First-principles data

Pd5InGe (P4/mmm), Li substituting for Pd (12-fold site), 1 in 20 by rev-vdW-DF2 => mean density of states in a window of roughly ±0.4 eV centred on E$_{F}$ 0.310 states/eV per atom
MgPt9Al2 (P4/mmm), neutral Al vacancy, 48-atom cell by rev-vdW-DF2 => mean density of states in a window of roughly ±0.4 eV centred on E$_{F}$ 0.690 states/eV per atom
Nb$_{3}$PtS$_{8}$ (P-3m1) by GFN1-xTB (tight binding) => mean density of states in a window of roughly ±0.4 eV centred on E$_{F}$ 0.943 states/eV per atom, maximum zone-centre vibrational frequency of the computational cell 324.4 cm^-1
Zr$_{3}$N$_{2}$ (R-3c) by DFT (r2SCAN) => mean density of states in a window of roughly ±0.4 eV centred on E$_{F}$ 0.470 states/eV per atom
Au$_{4}$Cu (C2/m) by DFT (PBEsol) => mean density of states in a window of roughly ±0.4 eV centred on E$_{F}$ 0.287 states/eV per atom
Ta2WAl (P4/mmm) by DFT (r2SCAN) => mean density of states in a window of roughly ±0.4 eV centred on E$_{F}$ 0.519 states/eV per atom, G$_{H}$ 97.39 GPa, E$_{Hill}$ 252.8 GPa, elastic modulus C$_{11}$ 294.4 GPa, elastic modulus C$_{12}$ 178.6 GPa, elastic modulus C$_{13}$ 147.7 GPa
ordered Ta$_{0.8125}$Nb$_{0.1875}$ (Amm2), neutral Va$_{Ta}$ (site 5 of 7), 32 atoms/cell by r2SCAN+SOC (remark: doubtful) => mean density of states in a window of roughly ±0.4 eV centred on E$_{F}$ 1.178 states/eV per atom
Ba$_{5}$Al$_{5}$Si (P-6m2), La$_{Ba}$ (5-fold site), substituted fraction x = 1/15 by SG4 => mean density of states in a window of roughly ±0.4 eV centred on E$_{F}$ 0.474 states/eV per atom